First-principles data

Within GGA-PBE, 2H-SiC (wurtzite input cell) is found to have a relative energy E_rel (reference: R3m structure) of 2.74 meV per atom.